First-principles data

Within r²SCAN, an O atom (bonded to 3 In and 1 Ga; 3.30 Å from the defect) at an O vacancy (charge 0; the missing O was bonded to 2 Ga and 1 Zn; nearest metals Zn at 1.5 Å, Ga at 1.5 Å, Ga at 2.6 Å, In at 3.3 Å and In at 3.8 Å) in low-density a-InGaZnO₄ model with ρ = 5.24 g·cm⁻³ (remark: not checked against measurements; a learned potential made the glass; includes a lasting rearrangement of the glass; with the core hole its sign may differ) is found to have an O 1s binding energy shift without final-state effects, relative to the O average in the defect-free film of 0.27 eV and an initial-state chemical shift of the O 1s XPS binding energy from the same atom's defect-free value of -0.09 eV.